We ran v2-sregTM on cubic Ba2 O6 Ta1 Ti1 [Fm-3m] and found that its R(589 nm) is 7.362 %, its RI at 589 nm is 1.737, its Im(ñ) at 589 nm is 0.097, its RI at 193 nm is 1.990 and its Im(ñ) at 193 nm is 0.941.
When CsKUBr6 [F-43m] is calculated with PBEsol+SOC, the largest atomic spin magnetic moment is 1.658 μ_B and the maximum on-site orbital magnetic moment (absolute value) is 3.254 μ_B.
We ran r²SCAN+D3(BJ) on trigonal ordered Si$_{0.5}$Ge$_{0.125}$Sn$_{0.375}$ [P3m1] and found that its average DOS within approximately ±0.2 eV of the Fermi level is 0.017 states/eV per atom.
We ran PET-OMat-S (machine-learned potential) on rhombohedral Al12 Co3 Ni1 Ta8 [R-3m] (at 2.5 GPa) and found that its atomic volume is 15 Å³/atom.
We ran DFT-r2SCAN on rhombohedral Al3 As4 In4 P3 [R3m] and found that its atomic volume is 25 Å³/atom.
We ran rVV10 on orthorhombic C$_2$HCl$_5$ [Pnma] (at 0.5 GPa) and found that its atomic volume is 20 Å³/atom.
We ran r²SCAN+rVV10+SOC on PSnF7 [P-1] (remark: doubtful) and found that its hole effective mass (harmonic mean over directions) is 3.875 m_e.
When HfTiSSe3 [Pm] (+4.5% shear strain between [010] and [100]) is calculated with OFR2, the average DOS within approximately ±0.2 eV of the Fermi level is 0.082 states/eV per atom.
When rhombohedral Ag3 Br8 Cu1 [R-3m] (at 4 GPa) is calculated with revTPSS, the atomic volume is 23 Å³/atom.
When tetragonal Ge1 Ti1 V1 [I4/mmm] is calculated with WC (remark: doubtful: it includes the strain energy of another functional's geometry), the E$_f$ is -0.6 eV per atom.
When monoclinic Cl6 Cr2 Mg1 [C2/m] is calculated with DFT-r2SCAN, the net magnetic moment μ is 0.9 μ_B/atom.
We ran MACE-MPA-0 (machine-learned potential) on orthorhombic Ac1 Ba2 Cl2 La1 O4 [Amm2] and found that its E$_f$ is -3.1 eV per atom.
When Sc3BiN [Pm-3m] is calculated with PET-OMat-S (machine-learned potential), the wavenumber of the lowest-lying optical phonon at the Brillouin zone centre (negative if imaginary) is 126.5 cm-1.
We ran DFT-PBEsol on Mg2PbZnTe4 [Pm] (remark: doubtful) and found that its hole effective mass (harmonic mean over directions) is 0.353 m_e.
We ran PET-OMAD-S (machine-learned potential) on tetragonal Au2 In4 Sb1 [I4mm] (remark: without LO-TO splitting) and found that its highest-frequency Γ mode without LO–TO splitting is 114 cm-1.
When Mg4CdHgS6 [P1] is calculated with BLYP+D3 (remark: doubtful), the hole effective mass (harmonic mean over directions) is 0.608 m_e.